Simulation summary

| Compound | Space group | Functional | Result |
|---|---|---|---|
| Y3PdPt8 | R3m | r²SCAN | bare Drude plasma energy 3.67 eV; lowest unscreened intraband plasma energy over electric-field directions 3.62 eV; plasmonic FOM (−Re ε/Im ε) at 633 nm 0.03; solar absorptance of an opaque sample 38 %; daylight transmission at 10 nm thickness 19 %; width of the hyperbolic region 0.00 eV |
| Ca4Al5 | P63/mmc, hexagonal | r²SCAN | bare plasma frequency ω_pl 2.74 eV; root mean square (RMS) electron velocity on the Fermi surface 3.85 ×10⁵ m/s; ρλ 26.7 ×10⁻¹⁶ Ω m²; lowest Drude plasma frequency 2.71 eV; maximum plasma energy ħω_p 2.79 eV; ρ_0λ along the best axis 25.1 ×10⁻¹⁶ Ω m² |
| Sr2CaSnS4 | P2/m, monoclinic | r2SCAN+rVV10 | pressure derivative of the band gap -99.4 meV/GPa; calculated band gap volume deformation potential 5.76 eV; calculated hydrostatic deformation potential of the lowest direct gap (dE/d ln V) 1.32 eV; hydrostatic bulk modulus 58.0 GPa |
| EuC2 | I4/mmm, tetragonal | r²SCAN | bare plasma frequency ω_pl 1.15 eV; root mean square (RMS) electron velocity on the Fermi surface 0.98 ×10⁵ m/s; ρλ 49.2 ×10⁻¹⁶ Ω m²; lowest Drude plasma frequency 0.83 eV; maximum plasma energy ħω_p 1.28 eV; ρ_0λ along the best axis 36.7 ×10⁻¹⁶ Ω m² |
| Y3MnInS7 | P63 | r2SCAN shifted to the HSE06 gap | index of refraction at 589 nm for light polarized perpendicular to the c-axis 2.60; index of refraction for c-polarized light (589 nm) 2.69 |
| C6H8CuN10O2 | P21/c, monoclinic | r2SCAN+rVV10 | Cu 3d orbital occupancy per atom 9.2; centre of gravity of the occupied Cu 3d states with respect to the top of the valence band -2.14 eV; C 2p orbital occupancy per atom 2.4; centre of gravity of the occupied C 2p states with respect to the top of the valence band -5.85 eV; O 2p orbital occupancy per atom 4.7; centre of gravity of the occupied O 2p states with respect to the top of the valence band -4.38 eV |
| Mg3Ag7Zn2 | I4/mmm, tetragonal | r²SCAN | Ag 4d PDOS at E_F (states/eV/Ag atom) 0.035; Zn 3d PDOS at E_F (states/eV/Zn atom) 0.005 |
| Na3Mn2TiSe6 | C2/m, monoclinic | r²SCAN | Mn 3d orbital occupancy per atom 5.3; occupied Mn 3d band centre relative to E_F -3.27 eV; Ti 3d orbital occupancy per atom 2.5; occupied Ti 3d band centre relative to E_F -2.94 eV; Se 4p orbital occupancy per atom 4.9; occupied Se 4p band centre relative to E_F -2.81 eV |
| RbRuF6 | R-3m, rhombohedral | r²SCAN | principal component of the electric field gradient at the rubidium site 2.24 ×10²¹ V/m²; asymmetry parameter of the electric field gradient at Rb 0.00; unsigned quadrupole coupling constant (QCC) of Rb 7.23 MHz; max. NQR freq. (Rb) 3.62 MHz; principal component of the electric field gradient at the ruthenium site -0.62 ×10²¹ V/m²; asymmetry parameter of the electric field gradient at Ru 0.00 |
| Na2CrTi2Se6 | P-1 | r²SCAN | N_v at 300 K 1.3e+20 cm⁻³; energy separation to the next valence band of the same spin 0.34 eV; energy separation between the spin-up and spin-down valence-band maxima 0.37 eV |
| Y2InAl | Amm2, orthorhombic | r²SCAN | bare Drude plasma energy 3.14 eV; lowest unscreened intraband plasma energy over electric-field directions 2.56 eV; lowest bulk plasmon energy 12.52 eV; plasmonic FOM (−Re ε/Im ε) at 633 nm 0.16; solar absorptance of an opaque sample 50 %; daylight transmission at 10 nm thickness 41 % |
| tilasite (CaMg(AsO4)F) | - | r²SCAN | average partial charge on calcium by Bader partitioning 1.67 e; average partial charge on magnesium by Bader partitioning 1.78 e; average partial charge on arsenic by Bader partitioning 2.82 e; average partial charge on oxygen by Bader partitioning -1.35 e; average partial charge on fluorine by Bader partitioning -0.89 e |
| MnTaS4 | Pmn21, orthorhombic | r2SCAN+rVV10 | bare plasma frequency ω_pl 2.18 eV; root mean square (RMS) electron velocity on the Fermi surface 3.44 ×10⁵ m/s; ρλ 39.3 ×10⁻¹⁶ Ω m²; lowest Drude plasma frequency 0.40 eV; maximum plasma energy ħω_p 3.52 eV; ρ_0λ along the best axis 15.7 ×10⁻¹⁶ Ω m² |
| CsAg2MoCl8 | P-1 | r2SCAN+U+rVV10 | d_NN(Mo–Cl) 2.36 angstrom; d_NN(Ag–Cl) 2.51 angstrom; d_NN(Cs–Cl) 3.37 angstrom |
| VP4O12 | C2/m | HSE06 | calculated smallest valence-to-conduction band separation at the same k-point 3.02 eV |
| CrTa2O5N | P1, triclinic | r2SCAN+U | elastic constant C11 300 GPa; elastic constant C12 204 GPa; elastic constant C13 161 GPa; elastic constant C22 297 GPa; elastic constant C23 161 GPa; elastic constant C33 480 GPa |